DFT results

| Crystal | Space group | Case | expt. | Method | Remark | Result |
|---|---|---|---|---|---|---|
| Zr₂Ti₂NbN₅ | C2/m, no. 12 | - | - | MACE-MPA-0 (machine-learned potential) | without LO-TO splitting | highest optical phonon frequency at Γ 532 cm^-1 |
| TaMoSe₄ | Cm, no. 8 | two-dimensional (2D) nanosheet, layer count 1 | - | PET-OMat-S (machine-learned potential) | doubtful: it includes the strain energy of another functional's geometry | E_f -0.74 eV atom⁻¹ |
| Ge₂Sb₂S₅ | P3̄m1, no. 164 | - | - | rev-vdW-DF2 | - | E_f -0.35 eV atom⁻¹ |
| TiNbGe2 | Cmmm | (010) surface, 9.4 Å film | - | GGA-PBEsol | - | work function 3.82 eV |
| pyrite-type nickel diarsenide | - | - | - | r²SCAN | - | Poisson's ratio (Voigt–Reuss–Hill average) 0.253; longitudinal sound speed in the polycrystalline material 5.573 km/s; shear sound speed (polycrystalline) 3.204 km/s; Debye temperature (elastic) 421.7 K |
| KSbSe₂ | P2/c, no. 13 | (001) slab, 18.8 Å thick layer | - | HSE06@PBE | doubtful: the step to a band edge, which was taken from another method's bands, may not hold here | E_vac − E_VBM 5.28 eV |
| FeSi-type cobalt monosilicide | - | - | formation enthalpy = -100.4 kJ/mol (298 K) | PBE+D2 | doubtful: it includes the strain energy of another functional's geometry | E_f -0.63 eV atom⁻¹ |
| Ti3CN2 | C2/m | (100) surface, 13.5 Å film | - | SevenNet-l3i5 (machine-learned potential) | - | surface energy 2.79 J/m² |
| ZrSSe | P6₃mc, no. 186 | neutral zirconium self-interstitial, supercell size: 24 atoms | - | rev-vdW-DF2 | doubtful | DOS within ~0.4 eV of E_F 0.491 states/eV per atom |
| germanium monosulfide | - | neutral sulfur monovacancy in a sheet, supercell size: 32 atoms | - | HSE03 | - | E_vac − E_VBM 5.04 eV |
| ferrite (iron) | - | - | saturation moment per atom = 2.22 μB (bulk) | WC | - | net magnetic moment μ 2.16 μB/atom |
| InGaSe₂ | P3̄m1, no. 164 | two-dimensional (2D) nanosheet, 2-layer | - | PBE+D3(BJ) | - | E_vac − E_VBM 5.48 eV |